{"formula": "Br₂HK", "sg": "R3̄m, rhombohedral", "case": "constrained to the KHCl₂ lattice", "xc": "DFT-HSE06", "computed minimum vertical band gap [eV]": 5.883}
{"formula": "Cd5STe4", "sg": "I-4", "xc": "r2SCAN+rVV10", "computed minimum vertical band gap [eV]": 1.165}
{"formula": "Mo₅TaW₂", "sg": "I4/mmm, tetragonal", "xc": "DFT-HSE06", "remark": "without LO-TO splitting", "top zone-centre optical mode [cm-1]": 272}
{"formula": "As₃B₄In₂Sb₃", "sg": "P3m1, trigonal", "xc": "DFT-r2SCAN", "theoretical density [g/cm^3]": 5.812, "⟨dNN⟩ [angstrom]": 2.274, "cell length a [angstrom]": 3.837, "unit-cell edge length c [angstrom]": 19.34, "average nearest-neighbor distance at the 4-coordinate In site [angstrom]": 2.567}
{"formula": "SrLa2TiO6", "sg": "R-3", "xc": "DFT-PBEsol", "minimum optical phonon frequency ω_min at the Γ point (imaginary modes negative) [cm-1]": 111.0, "mean clamped-ion dielectric constant": 5.063, "zero-frequency electronic refractive index (directional average)": 2.250, "extraordinary minus ordinary refractive index": -0.020}
{"formula": "RhPt3Zn4", "sg": "P4/mmm", "case": "+1.5% shear strain between [100] and [001]", "xc": "DFT-HSE06", "electronic density of states near the Fermi level (within about 0.2 eV) [states/eV per atom]": 0.135, "strain energy [meV per atom]": 1.109, "shear stress component [GPa]": 1.666}
{"formula": "GeMgN₂", "sg": "I4̄2d, tetragonal", "xc": "MACE-MPA-0 (machine-learned potential)", "E_form [eV/atom]": -0.6}
{"formula": "CoGaScZn", "sg": "F4̄3m, cubic", "xc": "SevenNet-0 (machine-learned potential)", "E_form [eV/atom]": -0.4}
{"formula": "NbSi₄Ti₄V", "sg": "P4/m, tetragonal", "xc": "PET-OMat-S (machine-learned potential)", "bulk modulus B0 [GPa]": 157}
{"formula": "MgO₃Sn", "sg": "P2₁/m, monoclinic", "case": "uniaxial strain ∥ [010]: -1.6%", "xc": "PET-OMat-S (machine-learned potential)", "minimum optical phonon frequency ω_min at the Γ point (imaginary modes negative) [cm-1]": 87.42}
{"formula": "ordered AlAs₀.₂Sb₀.₈", "sg": "R3m, rhombohedral", "case": "uniaxial strain ∥ [11̄00]: +2%", "xc": "DFT-HSE06", "remark": "without LO-TO splitting", "top zone-centre optical mode [cm-1]": 361}
{"formula": "V2NP", "sg": "P63/mmc", "xc": "MS-PBEl", "electronic density of states near the Fermi level (within about 0.2 eV) [states/eV per atom]": 0.659}
{"formula": "AlAs₂Ga₃P₂", "sg": "Pmm2, orthorhombic", "xc": "DFT-r2SCAN", "mean atomic volume [Å³/atom]": 22}
{"formula": "VCo2Zn", "sg": "P4/mmm", "xc": "DFT-PBEsol", "mean atomic volume [Å³/atom]": 11}
{"formula": "BP", "sg": "P6̄m2, hexagonal", "case": "uniaxial strain ∥ [11̄00]: -3%", "xc": "r2SCAN+rVV10", "cell length a [angstrom]": 3.137, "unit-cell edge length c [angstrom]": 7.377, "theoretical density [g/cm^3]": 2.165, "⟨dNN⟩ [angstrom]": 1.813, "distance from phosphorus to the closest atom in its first coordination shell [angstrom]": 1.813, "longest center-to-vertex distance in the P coordination polyhedron [angstrom]": 1.838, "expt.": "unstrained BP (cubic, F-43m): density 2.97 g/cm³"}
{"formula": "BaFMnP", "sg": "P4/nmm, tetragonal", "xc": "HISS", "largest on-site spin moment [μ_B]": 4.563}